[r²SCAN] hafnium carbide Hf8C5 (R-3m): mass density = 12.48 g cm⁻³, signed distance to the hull of all other phases (positive above) = 26 meV atom⁻¹, E_coh = 7.71 eV per atom, DOS at the Fermi level = 0.30 per eV per atom